[r²SCAN+rVV10] Sr3CaP3 (space group #198): volume per atom = 27 A^3/atom
[r2SCAN meta-GGA] NiPt2 (space group #63): volume per atom = 14 A^3/atom
[r²SCAN+U] Ba2AcNpO6 (space group P21/c): volume per atom = 18 A^3/atom
[r²SCAN+U+rVV10] (NH4)2CrCl5·H2O (space group #62): volume per atom = 12 A^3/atom
[r²SCAN+rVV10] GeVTe4 (space group #36): volume per atom = 28 A^3/atom
[r2SCAN meta-GGA] Ta6Al7 (space group #166): volume per atom = 16 A^3/atom
[r2SCAN meta-GGA] ThCr2Si2-type NdCo2P2: volume per atom = 15 A^3/atom
[r2SCAN meta-GGA] Ca5LaGa6 (space group #65): volume per atom = 25 A^3/atom
[r2SCAN meta-GGA] AcCrPuO6 (space group #163): volume per atom = 15 A^3/atom
[r2SCAN meta-GGA] BaMgH3F (space group #63): volume per atom = 13 A^3/atom
[r2SCAN meta-GGA] NiCuZn6 (space group #139): volume per atom = 13 A^3/atom
[r2SCAN meta-GGA] Hf3Rh4Ag (space group #166): volume per atom = 17 A^3/atom
[r²SCAN+U] Ra3Fe2AmO9 (space group #164): volume per atom = 14 A^3/atom
[r²SCAN+rVV10] Tl2Np2TiS6 (space group C2/m): volume per atom = 26 A^3/atom
[r²SCAN+rVV10] CaSn2Se4 (space group #63): volume per atom = 26 A^3/atom
[r²SCAN+rVV10] TlInBrCl (space group #160): volume per atom = 33 A^3/atom
[r2SCAN meta-GGA] Zr2MnGa8 (space group #123): volume per atom = 17 A^3/atom
[r2SCAN meta-GGA] Ti2CoZn2 (space group #139): volume per atom = 14 A^3/atom
[r2SCAN meta-GGA] LaPdF6 (space group #2): volume per atom = 14 A^3/atom
[r2SCAN meta-GGA] Mg3Ni2Ge (space group #227): volume per atom = 15 A^3/atom
[r2SCAN meta-GGA] Cs3Cd2PaO6 (space group P-3m1): volume per atom = 24 A^3/atom
[r²SCAN+rVV10] Li2AgReCl8 (space group P2/m): volume per atom = 22 A^3/atom
[r²SCAN+U] Tl2FeCrF6 (space group I4/mmm): volume per atom = 15 A^3/atom
[r2SCAN meta-GGA] PtAu15 (space group #187): volume per atom = 17 A^3/atom